DFT results

Task: estimate the r2SCAN+U+rVV10 result for trirutile Ta2VO6.
Answer: particle elongation (Gibbs–Wulff construction) 1.22, flatness of the equilibrium crystal shape 1, surface area fraction of the dominant form on the equilibrium crystal shape 42 %, average surface energy of the equilibrium crystal shape 1.59 J m-2, formation energy E_f of 5 nm NPs -2.868 eV/atom and Wulff shape sphericity Ψ 0.93

Q: What does HSEsol give for wurtzite-derived Mg2SbN3?
A: The total magnetic moment per atom is 0.00 Bohr magnetons per atom.

Q: What does r2SCAN give for the (311) surface of rock-salt RbI (Fm-3m)?
A: The surface energy σ is 0.19 J m-2.

Task: estimate the r2SCAN result for the (112) facet of Zr4CuGe (I422, #97).
Answer: workfunction 3.54 eV

Task: estimate the r2SCAN result for the (111) surface of LaAgAl2 (Cmcm).
Answer: workfunction 3.76 eV

Task: estimate the RPA, on RPBE's structures result for the (001) surface of HfGe (Pnma) (sites: 1).
Answer: adsorption energy ΔE_ads of H at the random-phase approximation (RPA) level 0.08 eV

Q: What does r2SCAN give for beryllium at an interstitial site in Ni7Si3 (C2/m, #12) (remark: with the framework broken)?
A: The binding energy (BE) of one additional Be atom is -0.81 eV.

Task: estimate the HSE06 result for Zn3BeTe4 (P-43m).
Answer: calculated electronic band gap 2.77 eV

Task: estimate the r2SCAN result for Y2AuS (Cmcm).
Answer: density ρ 7.41 g/cm³, decomposition energy (negative if stable) 5 meV/atom, atomisation energy per atom 5.26 eV/atom and DOS at EF 0.47 per eV per atom

Task: estimate the G0W0 with spin-orbit coupling result for Ba2SrMoO6 (P2_1/c, #14).
Answer: calculated electronic band gap 4.02 eV

Task: estimate the r2SCAN result for the (011) facet of Tb2Ni2Al (Immm, #71) (treated as non-magnetic).
Answer: workfunction 2.86 eV

Task: estimate the HSE06 result for InV2O5 (Cmcm, #63).
Answer: V/N 12.0 Å³ per atom

Q: What does r2SCAN+rVV10 give for a neutral vacancy on the aluminum sublattice in NaAlPo2 (I4/mcm, #140) (Al-rich)?
A: The energy of formation is 2.87 eV.

Q: What does r2SCAN+rVV10 give for TaRhSn (F-43m)?
A: The V/N is 19.3 Å³ per atom.

Q: What does r2SCAN give for Ca3Ga2P4 (C2/c)?
A: The V/N is 22.2 Å³ per atom.

Q: What does r2SCAN+U give for K3V3O8 (P-3m1)?
A: The highest magnetic moment on any atom is 1.48 μ_B, the volume magnetization μ0M is 0.00 T and the FM stabilisation energy against the most favourable competing order is -4 meV per magnetic atom.